Simulation summary

HSE06 on r2SCAN geometries run on amorphous gallium zinc oxide with an atomic Ga:Zn ratio of 1:1, Ga atom (bonded to 5 O; 3.25 Å from the defect) at interstitial H (charge -1; as H on metal; nearest metals Zn at 1.7 Å, Zn at 1.8 Å, Ga at 2.5 Å, Zn at 3.1 Å and Ga at 3.3 Å) (remark: such values missed their lab check; a learned potential made the glass; usually not the lowest form at this charge) finished: quadrupole coupling C_Q of ⁷¹Ga = -13.5 MHz
HSE06 on r2SCAN geometries run on amorphous InGaZnO4 of low density (5.24 g/cm³), Ga atom (bonded to 4 O at 1.81 to 1.90 Å), defect-free, quenched sample 1 (remark: such values missed their lab check; a learned potential made the glass) finished: quadrupole coupling C_Q of ⁷¹Ga = 30.1 MHz